SrRhGe3 (I4mm) | hybrid DFT (HSE06) (remark: without LO-TO splitting) | maximum zone-center phonon frequency (no LO-TO splitting) 240 cm-1
MnIrBr6 (R-3) | DFT (PBEsol) | electronic density of states near the Fermi level (within about 0.4 eV) 0.570 states/eV per atom | highest Γ-point phonon frequency of the simulation cell 212.5 cm-1 | maximum atom-resolved spin moment 3.898 μ_B
AlBAs2 (P-4m2), under biaxial strain of +1% in the (001) plane, other dimensions fixed | AM05 | strain energy per atom 2.270 meV atom⁻¹ | ⟨σ_∥⟩ (tension positive) 1.980 GPa
In4Ga2AsP3Sb2 (P1) | r²SCAN+D3(BJ) | formation enthalpy -0.30 eV/atom
LaAl (Pm-3m) | DFT (r2SCAN) | formation enthalpy -0.39 eV/atom
ZrTiSi (P4/nmm) | DFT (r2SCAN) | formation enthalpy -0.83 eV/atom
MgScIrPt (P4mm) | DFT (PBEsol) | electronic density of states near the Fermi level (within about 0.2 eV) 0.281 states/eV per atom | arithmetic mean of the Voigt and Reuss shear moduli 58.91 GPa | Hill-averaged Young's modulus 156.8 GPa | C11 192.6 GPa | C12 153.0 GPa | C13 114.7 GPa
Hf3Si4C7 (R3m) | hybrid DFT (HSE06) | calculated E_gap 1.62 eV
Sn2Ge3S2Te3 (Cm) | DFT (r2SCAN) | wavenumber of the lowest-lying optical phonon at the Brillouin zone centre (negative if imaginary) 33.95 cm-1
BaSrPt2O6 (Amm2) | MACE-MPA-0 (machine-learned potential) (remark: without LO-TO splitting) | maximum zone-center phonon frequency (no LO-TO splitting) 509 cm-1
Cu3Ir4Ga2 (P-3m1) | HISS | calculated E_gap 0.00 eV
Ta2Mn (I4/mcm) | DFT (PBEsol) | net magnetic moment μ 0.07 μB per atom